DFT-PBEsol predicts that TaFe₃Ni₂ (Fmm2) has a lowest q = 0 optical phonon frequency ν_opt (minus sign if imaginary) of 116.3 cm-1.

DFT-PBEsol predicts that LiTiRhSi (F-43m) has a lowest q = 0 optical phonon frequency ν_opt (minus sign if imaginary) of 247.2 cm-1, an average ε_∞ of 19.25, a direction-averaged n(0) of 4.388 and a n_e − n_o of 0.000.